Calculated properties

## Ru₄Ni₂Pd₃ in No. 71
MACE-MPA-0 (machine-learned potential) results
lowest zone-center optical phonon frequency (negative if imaginary): 101.0 cm-1

## Co₂NiPtAl₄ in No. 25
GGA-PBEsol results
lowest zone-center optical phonon frequency (negative if imaginary): 78.72 cm-1

## Ca2SnGeO6 in I4/m
rigid-ion Morse (force field) results
lowest zone-center optical phonon frequency (negative if imaginary): -107.9 cm-1

## Cd2Hg2SSe3 in P3m1
PET-OMAD-S (machine-learned potential) results
lowest zone-center optical phonon frequency (negative if imaginary): 19.69 cm-1